PET-OMAD-S (machine-learned potential) predicts that AgB (P6_3/mmc, hexagonal) has a V/N of 12.2 Å³/atom. EAM (force field) gives CoNiCu2 (P3m1, trigonal) (biaxial ε_∥ = -0.8%, (0001) plane) a V/N of 11.4 Å³/atom. MACE-MPA-0 (machine-learned potential) predicts that In3GaAs4 (P-43m, cubic) (uniaxial strain ε = +1.6% along [111]) has a V/N of 28.5 Å³/atom. DFT-PBE gives LaBiGa2O6 (P4/mmm, tetragonal) (under 2.5 GPa) a V/N of 11.8 Å³/atom.